We ran r²SCAN on Zn4Pd8Ca (I4/mmm) and found that its E_f is -0.53 eV/atom.